Calculated properties

SnGe5Si2 in P3m1, neutral Ge vacancy (next to 4 Si), 32-atom cell; DFT-r2SCAN; density of states N(E) averaged over approximately EF ± 0.4 eV 0.171 states/eV per atom
O₄RuTi in P4̄2₁m, V_O[0] defect (next to 2 Ru and 1 Ti), 24-atom cell; rSCAN; density of states N(E) averaged over approximately EF ± 0.4 eV 0.463 states/eV per atom
LiMoO3 in R-3c; DFT-PBE; density of states N(E) averaged over approximately EF ± 0.4 eV 0.293 states/eV per atom
Si₄TaTi₃ in Pmmm, V_Si[0] defect (site 1 of 2), 32-atom cell; DFT-PBE; density of states N(E) averaged over approximately EF ± 0.4 eV 0.645 states/eV per atom
Ge₃Ni₃TaTi₂ in Amm2; DFT-r2SCAN; density of states N(E) averaged over approximately EF ± 0.4 eV 0.579 states/eV per atom
NbTe₄W in P6̄m2, Cuᵢ[0] defect, 24-atom cell; DFT (LDA) (remark: doubtful); density of states N(E) averaged over approximately EF ± 0.4 eV 0.375 states/eV per atom
CN₃Zr₄ in Cmmm; WC; density of states N(E) averaged over approximately EF ± 0.4 eV 0.295 states/eV per atom
GePd₃Pt₃Si₂ in P31m; optB88-vdW; density of states N(E) averaged over approximately EF ± 0.4 eV 0.213 states/eV per atom
SnGe in P3m1, Sb substituting for Sn (site 2 of 3), 1 in 12; DFT-PBEsol; density of states N(E) averaged over approximately EF ± 0.4 eV 0.182 states/eV per atom
Ni₂SbTe₂ in P6₃/mmc, Mn_Ni defect, 25% Mn; MS2; density of states N(E) averaged over approximately EF ± 0.4 eV 0.500 states/eV per atom; spin polarisation in the vicinity of the Fermi level -2.34 %; net spin magnetic moment per cell 3.477 μB; maximum site-projected spin moment 3.261 μB
AsCu₂ in P4/nmm, Cuᵢ[0] defect, 24-atom cell; r²SCAN+rVV10; density of states N(E) averaged over approximately EF ± 0.4 eV 0.291 states/eV per atom
Mo₂W in P3̄m1, Cr_W defect, 25% Cr; DFT-r2SCAN; density of states N(E) averaged over approximately EF ± 0.4 eV 0.609 states/eV per atom